DFT results

Cu8Ti3 in C2/m, no. 12
functional: DFT-r2SCAN
mean distance from the Ti site to its 12 nearest neighbours: 2.635 Å

TiVB6 in Cm, no. 8
functional: DFT-r2SCAN
mean distance from the Ti site to its 12 nearest neighbours: 2.298 Å

Ti5Au7 in C2/m, no. 12
functional: DFT-r2SCAN
mean distance from the Ti site to its 12 nearest neighbours: 2.875 Å

Ti2Ge3 in C2/m, no. 12
functional: DFT-r2SCAN
mean distance from the Ti site to its 12 nearest neighbours: 2.866 Å